Simulation summary

[DFT-r2SCAN] LiFePO4 (Cmcm): lattice constant a = 5.600 Å, lattice constant b = 8.216 Å, lattice constant c = 6.128 Å
[r²SCAN+D3(BJ)] WTaS2Se2 (R3m), Te atom occupying a Se lattice site (next to 3 W), 1 in every 8 substituted: lattice constant a = 3.326 Å, lattice constant c = 38.01 Å, mean distance from the doped site to its 3 nearest neighbours = 2.713 Å, change in volume per atom = 1.808 %
[SevenNet-0 (machine-learned potential)] OsZnF6 (P3): volume = 14.0 Å³ per atom
[r²SCAN+D3(BJ)] W2STe3 (Pm), 2D sheet, 2 monolayers: cleavage energy = 0.43 J/m²
[DFT-HSE06] cesium trifluoromethanolate (P21/c), N atom occupying an O lattice site, 1 in every 4 substituted: mean distance from the doped site to its nearest neighbour = 1.315 Å
[DFT-HSE06] MgZn6O7 (Cm), neutral O vacancy (site 7 of 7), 28-atom cell: mean outward shift of the defect site's first shell of neighbours = -0.085 Å, largest shift of a host atom = 0.211 Å
[DFT-PBEsol] NiPdFe2 (I4/mmm): computed band gap = 0.00 eV
[N12] Hf3S4Te2 (P-3m1): density of states within about 0.4 eV of the Fermi level = 0.233 states/eV per atom
[DFT-r2SCAN] Al7InAs8 (Pmm2), neutral As vacancy (site 2 of 6), 32-atom supercell, referenced to the pure elements: formation energy = 4.75 eV
[r²SCAN+SOC] MoW8Nb2 (001) surface (C2/m), 13.7 Å thick layer (remark: doubtful: it includes the strain energy of another functional's geometry): surface energy = 3.77 J/m²
[DFT-r2SCAN] Nb2BAs (P63/mmc): volume = 14.9 Å³ per atom
[DFT (LDA)] AlTa4C3 MAX phase, Ti atom occupying a Ta lattice site (6-fold site), Ti doping level: 12.5%: density of states within about 0.4 eV of the Fermi level = 0.252 states/eV per atom
[DFT-r2SCAN] Sc6Te2Se (C2/m): density of states within about 0.4 eV of the Fermi level = 0.786 states/eV per atom
[DFT-HSE06] Ba3GeO (Pnma), (100) surface, 11.3 Å film: ionization energy = 1.82 eV
[HISS] CdLi2SiS4 (100) surface (I-4), 5.6 Å thick layer: ionization energy = 6.55 eV
[HSE12s] Mo5V5Nb2 (C2/m), neutral vanadium vacancy (next to 6 Mo, 4 Nb and 4 V), periodic cell with 36 atoms: density of states within about 0.4 eV of the Fermi level = 0.774 states/eV per atom